Calculated properties

niobium carbide (NbC) [No. 225], bound O–vacancy pair, with the vacancy on the C site,, O neighboring 6 Nb, incl. C vacancy formation, μ_O from H$_2$O with H$_2$ as product, μ_C from pure C | r²SCAN (remark: not checked against measurements; the defect's cell may have distorted, which slightly raises its energy) | E$_{sol}$ (no ZPE) -0.54 eV | ZPE-corrected solution energy -0.79 eV
amorphous phase of GeO$_2$, one H2 molecule, site of lowest insertion energy in one supercell, nearest atom of the unperturbed glass 2.89 Å from its center, tightest contact H–O 2.75 Å | r2SCAN on r2SCAN+rVV10 geometries (remark: not checked against measurements; a learned potential made the glass) | dissolution energy (referenced to the free gas, negative if favorable) -0.06 eV
tungsten disilicide (WSi$_2$) [No. 139], Fe incorporated on the Si sublattice (Fe$_{Si}$) | PBEsol on r2SCAN geometries (remark: not checked against measurements; may not be converged with the cell's size) | Fe impurity formation energy, referenced to bulk Fe and bulk Si 1.97 eV
titanium disilicide (TiSi$_2$) [No. 63], Bi incorporated on the Ti sublattice (Bi$_{Ti}$) | optB86b-vdW on r2SCAN geometries (remark: not checked against measurements) | Bi impurity formation energy, referenced to bulk Bi and bulk Ti 6.93 eV
an extra La atom in amorphous SiO2 of low density, charge 0, mean over cells' lowest sites | PBEsol on r2SCAN geometries (remark: not checked against measurements; the glass is a bond-switching model) | solution energy with bulk lanthanum as the reference state 0.66 eV | solution energy relative to an isolated La atom -4.08 eV
RuTi [Pm-3m], K on Ti's site, rich limits set by the pure elements or spontaneous vacancies, ignoring other compounds | r²SCAN (remark: not checked against measurements; may not be converged with the cell's size) | K impurity formation energy in the Ru-rich limit, referenced to bulk K 5.23 eV | K impurity formation energy in the Ti-rich limit, referenced to bulk K 6.93 eV
additional bismuth atom in the amorphous La$_2$O$_3$ matrix, q = +1, midgap Fermi level, mean over the most stable site in each supercell | PBEsol on r2SCAN geometries (remark: not checked against measurements; a learned potential made the glass; the glass settled further in some cells; this method may prefer other sites) | solution energy with bulk bismuth as the reference state -0.16 eV | solution energy relative to an isolated Bi atom -3.06 eV
hafnium diboride (HfB$_2$) [No. 191], bound N–vacancy pair, with the vacancy on the Hf site,, nitrogen absorbed from gaseous N$_2$ at a site bordered by 2 B, counting the cost of creating the vacancy by moving one Hf to its elemental phase | r2SCAN+rVV10 on rescaled r2SCAN geometries (remark: not checked against measurements) | E$_{sol}$ (no ZPE) 7.39 eV | solution energy including r2SCAN zero-point energy 7.41 eV
additional barium atom in the amorphous Si$_2$N$_2$O matrix, charge state 0, ground-state site in each structural model, averaged over models | HSE06 on r2SCAN geometries (remark: not checked against measurements; a learned potential made the glass; the guest binds to a flaw of the glass in some cells) | solution energy relative to an isolated Ba atom -3.41 eV
Ni3Si [Pm-3m], La on Ni's site, rich limits set by the pure elements or spontaneous vacancies, ignoring other compounds | PBEsol on r2SCAN geometries (remark: not checked against measurements) | La impurity formation energy in the Ni-rich limit, referenced to bulk La 4.10 eV | La impurity formation energy in the Si-rich limit, referenced to bulk La 3.39 eV
an extra W atom in hydrogenated amorphous silicon carbide (SiC:H) with 42% H, charge +3, Fermi level at mid-gap, mean over cells' lowest sites | HSE06 on r2SCAN geometries (remark: not checked against measurements; the glass is a bond-switching model; charge or spin leaves the guest in some cells) | solution energy relative to an isolated W atom 0.58 eV
tantalum nitride (TaN) [No. 187], bound S–vacancy pair, with the vacancy on the Ta site,, S neighboring 2 N, incl. Ta vacancy formation, μ_S from H$_2$S with H$_2$ as product, μ_Ta from pure Ta | r²SCAN (remark: not checked against measurements) | E$_{sol}$ (no ZPE) 6.68 eV | ZPE-corrected solution energy 6.60 eV
niobium trialuminide (NbAl$_3$) [No. 139], Sb incorporated on the Al sublattice (Sb$_{Al}$), lowest of the nonequivalent sites, elemental-reference or zero-vacancy-energy bounds for the rich limits, equilibrium with other compounds disregarded | RPBE on r2SCAN geometries (remark: not checked against measurements) | Sb impurity formation energy in the Nb-rich limit, referenced to bulk Sb 0.72 eV | Sb impurity formation energy in the Al-rich limit, referenced to bulk Sb 1.27 eV
palladium silicide (Pd$_2$Si) [No. 189], Os incorporated on the Pd sublattice (Os$_{Pd}$), lowest of the nonequivalent sites, elemental-reference or zero-vacancy-energy bounds for the rich limits, equilibrium with other compounds disregarded | r²SCAN (remark: not checked against measurements) | Os impurity formation energy in the Pd-rich limit, referenced to bulk Os 1.52 eV | Os impurity formation energy in the Si-rich limit, referenced to bulk Os 0.48 eV
Ni2Al3 [P-3m1], Cl trapped at a vacancy of Al, the lowest of the inequivalent Al sites, Cl next to 3 Al and 1 Ni, host Ni displaced off the lattice sites, including the vacancy's formation, Cl taken from Cl2 gas, removed Al referred to the pure element | PBEsol on rescaled r2SCAN geometries (remark: not checked against measurements) | E$_{sol}$ (no ZPE) 2.40 eV | solution energy including r2SCAN zero-point energy 2.42 eV
Ti$_2$AlN [No. 194], La incorporated on the Ti sublattice (La$_{Ti}$) | RPBE on r2SCAN geometries (remark: not checked against measurements) | La impurity formation energy, referenced to bulk La and bulk Ti 3.36 eV
zirconium disilicide (ZrSi$_2$) [No. 63], Hf incorporated on the Si sublattice (Hf$_{Si}$), most stable of the symmetry-inequivalent sites | optB86b-vdW on r2SCAN geometries (remark: not checked against measurements) | Hf impurity formation energy, referenced to bulk Hf and bulk Si 1.26 eV
vanadium disilicide (VSi$_2$) [No. 180], bound B–vacancy pair, with the vacancy on the Si site,, vacancy creation plus B insertion beside 5 Si and 5 V, B$_2$H$_6$ dissociating to supply B and give off H$_2$, removed Si at the pure element's chemical potential | PBEsol on rescaled r2SCAN geometries (remark: not checked against measurements) | E$_{sol}$ (no ZPE) 1.48 eV | solution energy including r2SCAN zero-point energy 1.10 eV
cobalt (Co) [No. 194], P interstitial (P$_{i}$), ferromagnetic state, energetically preferred site, 8-fold Co-coordinated P, PH$_3$ as P source and H$_2$ as by-product | PBEsol on rescaled RPBE geometries (remark: not checked against measurements) | E$_{sol}$ (no ZPE) 1.89 eV | dissolution energy with RPBE zero-point correction 1.73 eV
nickel (Ni) [No. 225], one iodine atom captured by a single vacancy, FM, I–Ni CN = 12, incl. E$_f$(vacancy), μ_I from HI less the released H$_2$ | RPBE (remark: not checked against measurements) | E$_{sol}$ (no ZPE) 2.76 eV | ZPE-corrected solution energy 2.78 eV
titanium trialuminide (TiAl$_3$) [No. 139], bound P–vacancy pair, with the vacancy on the Ti site,, P coordinated by 3 Ti and 9 Al, one Al displaced from its site onto the Ti sublattice, vacancy formation energy included, P from PH$_3$ with H$_2$ as by-product, removed Ti referenced to elemental Ti | RPBE on rescaled r2SCAN geometries (remark: not checked against measurements) | E$_{sol}$ (no ZPE) 1.89 eV | solution energy including r2SCAN zero-point energy 1.70 eV
amorphous Y2Si2O7, one triplet O2 molecule, at one cell's lowest site, centred 2.44 Å from the nearest atom of the undisturbed glass, closest contact O to Y 2.51 Å | r2SCAN+rVV10 (remark: not checked against measurements; a learned potential made the glass; the search can miss sites where the gas takes an electron or reacts) | dissolution energy (referenced to the free gas, negative if favorable) 0.19 eV | ΔZPE of dissolution 0.06 eV
Ta$_4$N$_5$ [No. 87], Ge interstitial (Ge$_{i}$) | r²SCAN (remark: not checked against measurements) | E$_{sol}$(Ge) vs. bulk Ge 5.03 eV
titanium aluminide (TiAl) [No. 123], Br interstitial (Br$_{i}$), preferred site, Br with 2 Al and 4 Ti as neighbors, host Al displaced from regular lattice positions, HBr as Br source and H$_2$ as by-product | r2SCAN+rVV10 on rescaled r2SCAN geometries (remark: not checked against measurements; run without spin, though r2SCAN would give the crystal moments) | E$_{sol}$ (no ZPE) 4.30 eV | solution energy including r2SCAN zero-point energy 4.31 eV